| Compound | System | Method | Remark | Result |
|---|---|---|---|---|
| attack of HF2⁻ on Si(CH2CH2CF3)(CH3)2-OSiH3 (a cluster representing a silylated oxide or low-κ dielectric film) that breaks the Si–O bond in water | associative attack at 1 molar etchant, with 3 more water molecules included explicitly | LC-ωPBE-D3(BJ)/SMD//B3LYP-D4 | this method missed its lab check | ΔG‡(25 °C, largest rise from reactants or any earlier minimum) 93.0 kJ mol⁻¹; log10 of the per-bond transition state theory rate in s⁻¹ at 25 °C in 1 M etchant -3.5 |
| Si(OH)F2–OSiH3 + H3O⁺(aq) (Si–O acid hydrolysis, SiO2 cluster model) | explicit solvation +1 H₂O, etchant 1 mol·L⁻¹, associative alternative to the lowest path located | ωB97M-V/SMD//B3LYP-D4 | this method missed its lab check; with so few waters the barrier may be far off | ΔG‡(25 °C, largest rise from reactants or any earlier minimum) 104.0 kJ mol⁻¹ |
| wet OH⁻ etch of the Si-O bond of SiF3-OAl(OH)3⁻ (Al-silicate cluster) | 3 additional explicit H₂O, etchant at 1 mol L⁻¹, alternative pathway (associative) rather than the lowest found | PBE0-D3(BJ)/SMD//B3LYP-D4 | this method missed its lab check; continuum solvation is poor at so high a charge; the metal has fewer neighbors than in many solids, so may react far more easily than its film; the metal may hold too few waters; forms with a further bridge, which can be much lower, were left out | ΔG‡(25 °C, largest rise from reactants or any earlier minimum) 74.8 kJ mol⁻¹ |
| Si–N bond-breaking reaction between HF2⁻ and a cluster mimicking silicon nitride (Si(OH)3-NHSiH3) under aqueous conditions | associative attack at 1 molar etchant, with 4 more water molecules included explicitly | ωB97M-V/C-PCM//B3LYP-D4 | this method missed its lab check; ωB97M-V's Si-N barriers are far below those from measured etch rates | ΔG‡(25 °C, largest rise from reactants or any earlier minimum) 52.5 kJ mol⁻¹; log10 of the per-bond transition state theory rate in s⁻¹ at 25 °C in 1 M etchant 3.6 |